Simulation summary

[PBEsol] Mn diffusion along the coincidence interface of Cu(111) with N-terminated WC-type TaN(0001), matched at 4:3 surface cells, rotated by 30°, TaN strained by -0.6% and -0.6% (remark: the same calculation in r2SCAN missed its lab check; an idealized interface): migration barrier of the pair of substitutional Mn and a vacancy on Cu sites (along [-101]) = 0.96 eV, migration barrier of the pair of substitutional Mn and a vacancy on Cu sites (along [1-21]) = 0.96 eV
[r²SCAN] Mn diffusion along the Σ5 (001) twist grain boundary in fcc Cu (remark: this method missed its lab check; may depend on the cell's width): migration barrier of the pair of substitutional Mn and a vacancy on Cu sites (along [-130]) = 0.49 eV, migration barrier of the Mn interstitial or interstitialcy (along [310]) = 0.71 eV, migration barrier of the Mn interstitial or interstitialcy (along [-130]) = 0.72 eV
[RPBE] Mn diffusion along the coincidence interface of Cu(111) with Al-terminated wurtzite AlN(0001), 13:9 coincidence cell, rotation angle 13.9°, AlN strained by -2.2% and -2.2% (remark: the same calculation in r2SCAN missed its lab check; an idealized interface): migration barrier of the pair of substitutional Mn and a vacancy on Cu sites (along [-101]) = 0.69 eV, migration barrier of the pair of substitutional Mn and a vacancy on Cu sites (along [1-21]) = 0.69 eV